Computed values

Compound & Case & Theory & Remark & Length of the O-Hf bond created by the reaction, measured in the product [angstrom] \\
\hline
chlorinated monoclinic HfO2(-111), with 2.3 terminal Cl and 6.9 bridging Cl per nm² & reaction Cl* + Hf(MeCp)2Me(OMe) → OMe* + Hf(MeCp)2MeCl (Hf(MeCp)2Me(OMe) = methoxo(methyl)bis(methylcyclopentadienyl)hafnium), 1.31 nm² cell & r2SCAN+rVV10 & includes the strain of a crowded layer & 1.92 \\